Computed values

Task: estimate the LAK result for TaTiAl8 (P2/m) (remark: doubtful: it includes the strain energy of another functional's geometry).
Answer: excess enthalpy over a mechanical mixture of R-3m TiAl4 and R-3m TaAl4 -3.247 meV/atom